{"formula": "(100) Zr2Co2Sn surface", "sg": "P4/mbm", "case": "slab thickness = 10.6 Å", "xc": "r2SCAN+rVV10", "calculated band gap [eV]": 0.00}